Calculated properties

compound & symmetry & method & result \\
\hline
ZrMgBa2Se5 & Cmc2_1 & r2SCAN & band gap E_g neglecting spin-orbit coupling (r2SCAN) 1.06 eV \\
KNa3Zr2Se6 & C2/m & r2SCAN+rVV10 & modulus of the zirconium nuclear quadrupole coupling e²Qq/h 5.34 MHz; highest nuclear quadrupole resonance frequency of zirconium 1.60 MHz \\
Zn2Co5Mn & I4/mmm & r2SCAN & shear modulus of elasticity 92.4 GPa; elastic modulus (E) 234 GPa; Poisson's ratio (μ) 0.27; density 8.55 g/cm3; K 167 GPa; A_U 1.1 \\
SnRhCrO6 & P4_2nm & r2SCAN+U & plasma frequency 0.41 eV; root mean square (RMS) electron velocity on the Fermi surface 1.49 ×10⁵ m/s; ρλ 459 ×10⁻¹⁶ Ω m²; lowest plasma frequency ω_p 0.11 eV; maximum plasma frequency 0.50 eV; ρλ product along the best axis 318 ×10⁻¹⁶ Ω m² \\
C11H17ClPd & P-1 & r2SCAN+rVV10 & mean net atomic charge of Pd from Bader analysis 0.49 e; mean net atomic charge of C from Bader analysis -0.02 e; mean net atomic charge of H from Bader analysis 0.02 e; mean net atomic charge of Cl from Bader analysis -0.57 e \\
SnPdMg & P-62m & r2SCAN & density of electronic states at ε_F 0.28 per eV per atom \\
Ga3Ru2Ca & Cmcm & r2SCAN & average volume per atom 18.0 Å³ per atom \\
Mg4Te3S & Pmm2 & r2SCAN+rVV10 & electron effective mass m_n* (density of states) 0.28 m_0; electron effective density of states (Nc) at 300 K 3.8e+18 cm⁻³; energy difference between the first and second conduction bands 0.89 eV; hole eff. mass 0.66 m_0; m_dh* 1.1 m_0; effective density of states in the valence band at 300 K 2.9e+19 cm⁻³ \\